First-principles data

Task: estimate the PBEsol result for W substituting for Sr (5-fold site) in Sr5O4 (space group I4/m) (1 in 20) (remark: doubtful).
Answer: ΔE_sub 5.8 eV

Task: estimate the PBE0 result for GaAl₄N₃As₂ (space group P1).
Answer: calculated bandgap 2.6 eV

Task: estimate the HSE06 result for a (110)-oriented Ga₄Co₅Cr surface (space group P4/mmm) (thickness t = 8.0 Å).
Answer: electronic DOS in a window of about ±0.2 eV centered on the Fermi energy 0.218 states/eV per atom, spin polarisation of the electronic states near the Fermi level 15.20 % and largest local spin magnetic moment μ_spin 2.891 μ_B

Task: estimate the PBEsol result for a neutral Ta vacancy in TaRuPt2 (space group P4/mmm) (32-atom cell).
Answer: electronic DOS in a window of about ±0.4 eV centered on the Fermi energy 0.684 states/eV per atom

Q: What does HSE06+D3(BJ) give for an antimony substitutional on zirconium in ZrHf₂S₂Se₄ (space group P3̄m1) (site fraction 1/4)?
A: The calculated largest energy gap near the Fermi level is 0.628 eV.

Q: What does PBEsol give for a neutral missing manganese atom in MnTa₂Se₄ (space group P1̄) (28-atom simulation cell)?
A: The electronic DOS in a window of about ±0.4 eV centered on the Fermi energy is 0.425 states/eV per atom, the spin polarisation of the electronic states near the Fermi level is 10.93 %, the net spin magnetisation per cell is 4.297 μ_B and the largest local spin magnetic moment μ_spin is 3.869 μ_B.

Task: estimate the PET-MAD-S 1.6+D3(BJ) (machine-learned potential) result for K2Cd3SnP4 (space group Cm).
Answer: bulk modulus 39 GPa

Q: What does EAM (force field) give for Cu₄PdPt₅ (space group P4/mmm)?
A: The bulk modulus is 207 GPa.

Task: estimate the r²SCAN result for a (112̄0)-oriented CoFe₂ surface (space group P6̄m2) (thickness t = 3.6 Å).
Answer: calculated bandgap 0.0 eV

Task: estimate the PBEsol result for Hf3NiGe2 (space group Pnma).
Answer: bulk modulus 148 GPa

Q: What does LDA give for a (101̄0)-oriented LiC₆ surface (space group P6/mmm) (thickness t = 3.7 Å)?
A: The E_vac − E_F is 6.4 eV.

Q: What does HSE06 give for Bi substituting for Pb in PbClBr (space group Pnma) (1 in 8)?
A: The ΔE_sub is 2.0 eV.